PBEsol gives Li at the Mg position (LiMg) (site 3 of 3) in Mg₅Y₃ (Cmmm, No. 65) (1 of 20 replaced) an energy of substitution of 0.4 eV.

r2SCAN gives Au substituting for Pd in Pd2Cu3 (C2/m) (1 in 12) an energy of substitution of 0.1 eV.

AM05 predicts that Sb at the S position (SbS) (next to 3 In and 1 Mg) in MgMnIn₄S₈ (R3m, No. 160) (1 of 16 replaced) (remark: not the ground state; doubtful: it includes the strain energy of another functional's geometry) has an energy of substitution of 2.7 eV.

WC predicts that Ba at the Rb position (BaRb) in Cs₃RbCu₂As₂ (Pm, No. 6) (1 of 4 replaced) (remark: doubtful: it includes the strain energy of another functional's geometry) has an energy of substitution of -0.2 eV.